{"formula": "CsKCdS2", "sg": "P3m1", "xc": "HLE17", "remark": "doubtful", "direction-averaged hole mass mh (harmonic mean) [m_0]": 3.169}
{"formula": "Cs3Cd2Cl7", "sg": "I4/mmm", "xc": "r²SCAN+D3(BJ)", "average volume per atom [Å3/atom]": 31.2}
{"formula": "Pb2SnZnSe4", "sg": "Pm", "xc": "optB88-vdW", "average volume per atom [Å3/atom]": 31.1}
{"formula": "Na2InRhCl6", "sg": "R3", "case": "on the lattice of Na2LiRhCl6", "xc": "HSE06", "calculated band gap [eV]": 2.80}
{"formula": "CaAg2In", "sg": "Fm-3m", "case": "at 6 GPa", "xc": "PET-MAD-S 1.6 (machine-learned potential)", "softest optical mode frequency at q = 0 (negative if unstable) [cm^-1]": 93.14}
{"formula": "NbAu", "sg": "Pmma", "xc": "PBEsol", "elastic Debye temperature θD [K]": 281.1}
{"formula": "Pb5HgTe6", "sg": "C2/m", "xc": "r2SCAN", "formation energy [eV atom⁻¹]": -0.41}
{"formula": "GeSi2", "sg": "P-3m1", "case": "at 1 GPa", "xc": "PBEsol", "average volume per atom [Å3/atom]": 20.6}